rhombohedral Ga₂HfIrLi₂NbPt (space group R3m)
functional: HSE06 with spin-orbit coupling
HSE06 band gap including spin-orbit coupling: 1.61 eV
HSE06 spin splitting at the valence band maximum: 49 meV
coefficient of the k-linear term in the valence-band-edge spin splitting calculated with HSE06: 0.35 eV Å
Rashba contribution to the spin texture at the valence band edge (HSE06): 0.00 %
HSE06 spin splitting at the conduction band minimum: 157 meV
valence-band-edge valley splitting calculated with HSE06: 0.000 meV